tetragonal Rh3Cu (space group P4/mmm) by hybrid DFT (HSE06) => calculated energy band gap 0.00 eV
CdGa4P4Se (space group R3m), +1% uniaxial strain along [0001] by hybrid DFT (HSE06) => calculated energy band gap 2.08 eV
rhombohedral PbBi2SnO6 (space group R3) by hybrid DFT (HSE06) => calculated energy band gap 3.41 eV
NbVW2 (space group F-43m) by hybrid DFT (HSE06) => calculated energy band gap 0.00 eV